Computed values

With PBEsol, we obtain for gadolinium indate (C2/m) a magnetic moment of 1.40 μB/atom.

With LDA, we obtain for a scheelite-type KO4I(001) slab (13.0 Å slab) an ionization potential of 7.88 eV.

With PBE, we obtain for a film, in (001) orientation, of cadmium oxide (roughly 7 angstroms thick) (remark: doubtful) a density of states within about 0.2 eV of the Fermi level of 0.061 states/eV per atom.

With LDA, we obtain for VSn3O8 (Immm) a volume of 11.5 Å³/atom.